Computed values

With r2SCAN with HSE06 band edges, we obtain for the Ba_K defect in K2Si2O5 (space group Cc) (Wyckoff 4a (0, 0.01, 0), at the chemical potential limit that most favors the defect) (remark: further charges may be stable) a defect formation energy of the +1 charge state for E_F at the valence band edge of -3.92 eV and a defect formation energy of the -1 charge state for E_F at the valence band edge of 8.32 eV.
With r2SCAN, we obtain for the (001) surface of Y2RhSi2 (space group C2/m) (ending in Y over Si) a WF of 3.0 eV.
Calculations on the Se_i defect in olivine-type Mg2SiSe4 with HSE06 (remark: further charges may be stable) yield a trap level E_t − E_v (2+/0) of 0.40 eV, a trap depth E_c − E_t (2+/0) of 2.67 eV, a trap level E_t − E_v (0/2-) of 2.47 eV and a trap depth E_c − E_t (0/2-) of 0.60 eV.
With r2SCAN, we obtain for the (101) surface of Rh2KP2 (space group I4/mmm) (outermost layer P, subsurface Rh) a surface energy per unit area of 1.0 J m-2.
With r2SCAN with HSE06 band edges, we obtain for the Mg_Na defect in ZnNaP (space group P4/nmm) (in the growth regime where the defect forms most readily) a formation energy (E_F = E_g/2) of 1.03 eV.
Calculations on the La_Hf–La_Hf complex in ZrHfO4 (space group Pc) (chemically ordered alloy) with r2SCAN (remark: La_Hf–La_Hf(-2) can rearrange into a lower defect; La_Hf–La_Hf can rearrange into a lower defect) yield an association energy for (La_Hf–La_Hf)^{2-} formed from La_Hf^{-} + La_Hf^{-} (positive = bound) of -0.27 eV.
Calculations on Sb on Sn's site in KSnO(PO4) (space group Pna21) (site 4a at 0.25 0.75 0.8) with r2SCAN with HSE06 band edges (remark: further charges may be stable) yield a trap level E_t − E_v (+/-) of 4.06 eV and a trap depth E_c − E_t (+/-) of 1.12 eV.
With r2SCAN with HSE06 band edges, we obtain for the V_F defect in ZnMgSrF6 (space group P-31c) (in the growth regime where the defect forms most readily) (remark: further charges may be stable) a formation energy (E_F = E_g/2) of 0.54 eV.
With r2SCAN, we obtain for the (101) surface of ZnAuCaSi2 (space group I-4m2) (outermost layer half a layer of Ca, subsurface Zn) a WF of 3.0 eV.
With DD-RSH-CAM, we obtain for the O_i defect in Bi2Si3O9 (space group P6_3/m) (remark: further charges may be stable) a trap level E_t − E_v (0/-) of 2.50 eV, a trap depth E_c − E_t (0/-) of 4.13 eV, a trap level E_t − E_v (-/2-) of 3.75 eV and a trap depth E_c − E_t (-/2-) of 2.89 eV.
With r2SCAN, we obtain for EuAgP (space group P63/mmc) a m(Eu) of 6.86 μ_B and a m(P) of -0.06 μ_B.
Calculations on the (130) surface of Ti3GeN (space group Cmcm) (outermost layer Ge, subsurface 3 Ti) with r2SCAN yield an average surface stress (f_xx + f_yy)/2 (positive in tension) of 2.5 N/m.
Calculations on the (100) surface of B2 TaRu (space group Pm-3m) (ending in half a plane of Ru over Ta) with r2SCAN yield a vertical relaxation of surface ruthenium (negative towards the centre of the slab) of -0.32 angstrom.
With r2SCAN with HSE06 band edges, we obtain for the V_P defect in chalcopyrite BeSiP2 (in the growth regime where the defect forms most readily) a formation energy (E_F = E_g/2) of 2.53 eV.
With r2SCAN, we obtain for CuMgAs (space group P4/nmm) a heat of formation of -0.4 eV per atom.
With r2SCAN, we obtain for Ga2ZrHf3 (space group Fmm2) a cell volume per atom of 20 Å³ per atom.